Calculated properties

crystal & case & functional & remark & isotropic ¹¹¹Cd hyperfine coupling a [MHz] & axial ¹¹¹Cd hyperfine coupling b (A∥ = a + 2b) [MHz] \\
\hline
gallium nitride & Cd$_{\mathrm{Ga}}$–Sn$_{\mathrm{Ga}}$ center, charge +1, spin 1/2, about Cs symmetry, nucleus: Cd with 4 N at 2.13 to 2.25 Å, part of the defect, 2.25 Å from the atom with the most spin & HSE & the isotropic part lacks core polarization & 422 & -51.5 \\